In1 Na4 O8 Y3 [R-3m] | HSE06 hybrid DFT | calculated E_gap with SO coupling: 4.47 eV
Ir1 La5 S4 [I4/m] | r2SCAN+rVV10 | calculated E_gap with SO coupling: 0.00 eV
ordered LaSb₀.₂P₀.₈ [C2/m] | HSE06 hybrid DFT | calculated E_gap with SO coupling: 0.00 eV
Al3 Cr1 Ge2 Hf3 [P-62m] | r2SCAN meta-GGA | calculated E_gap with SO coupling: 0.00 eV
Ir2 Si4 Y3 [C2/m] | r2SCAN meta-GGA | calculated E_gap with SO coupling: 0.00 eV
Ta2S3 [P21/m] | r2SCAN meta-GGA | calculated E_gap with SO coupling: 0.00 eV
Au2 Ba3 Bi2 [C2/m] | r2SCAN+rVV10 | calculated E_gap with SO coupling: 0.00 eV
ordered Hf₀.₈Ti₀.₂Rh [P4/mmm] | r2SCAN meta-GGA | calculated E_gap with SO coupling: 0.00 eV
NiPt2Sn4 [R-3m] | r2SCAN meta-GGA | calculated E_gap with SO coupling: 0.00 eV
Al3 Hf2 Sc3 [Immm] | r2SCAN meta-GGA | calculated E_gap with SO coupling: 0.00 eV
In1 Pb1 Rh3 S2 [R-3m] | HSE06 hybrid DFT | calculated E_gap with SO coupling: 0.00 eV
Au2 Sc1 Zn1 [P4/mmm] | r2SCAN meta-GGA | calculated E_gap with SO coupling: 0.00 eV
Ba6 I3 P1 Te2 [C2/m] | HSE06 hybrid DFT | calculated E_gap with SO coupling: 0.00 eV
Li4Pu3HfS8 [R-3m] | r2SCAN meta-GGA | calculated E_gap with SO coupling: 0.00 eV
Ir3Zn8 [C2/m] | r2SCAN meta-GGA | calculated E_gap with SO coupling: 0.00 eV
Au1 Ba1 Ca1 N1 [Cmcm] | HSE06 hybrid DFT | calculated E_gap with SO coupling: 0.15 eV
Au1 Ge1 Te3 Y1 [Cmcm] | HSE06 hybrid DFT | calculated E_gap with SO coupling: 0.00 eV
Au2 Bi2 In2 Pt1 [C2/m] | HSE06 hybrid DFT | calculated E_gap with SO coupling: 0.00 eV
Hf4ZnPN2 [P-6m2] | r2SCAN meta-GGA | calculated E_gap with SO coupling: 0.00 eV
Mg7 Sn1 [I4/mmm] | r2SCAN meta-GGA | calculated E_gap with SO coupling: 0.00 eV
Co1 Se1 Te1 [P2₁3] | r2SCAN meta-GGA | calculated E_gap with SO coupling: 0.00 eV
YRuSn [P-62m] | r2SCAN meta-GGA | calculated E_gap with SO coupling: 0.00 eV
Bi4 Pt3 Rh1 [P2/m] | r2SCAN meta-GGA | calculated E_gap with SO coupling: 0.00 eV
Au5 Cu2 Pd5 [C2/m] | r2SCAN meta-GGA | calculated E_gap with SO coupling: 0.00 eV
La3Ir4Ga2 [C2/m] | r2SCAN meta-GGA | calculated E_gap with SO coupling: 0.00 eV
Sr2Rh2Sn3 [C2/m] | r2SCAN meta-GGA | calculated E_gap with SO coupling: 0.00 eV
Bi1 S2 Sc1 [C2/c] | HSE06 hybrid DFT | calculated E_gap with SO coupling: 0.00 eV
Hf1 Mo2 Nb1 [P4/mmm] | r2SCAN meta-GGA | calculated E_gap with SO coupling: 0.00 eV
Mo1 Ta2 [P4/mmm] | r2SCAN meta-GGA | calculated E_gap with SO coupling: 0.00 eV
Li1 Lu1 Sn1 [P6₃mc] | HSE06 hybrid DFT | calculated E_gap with SO coupling: 0.00 eV
Mn1 Rh4 Sn1 Zn2 [P4/mmm] | r2SCAN meta-GGA | calculated E_gap with SO coupling: 0.00 eV
C3 Ta2 Zr2 [C2/m] | r2SCAN meta-GGA | calculated E_gap with SO coupling: 0.00 eV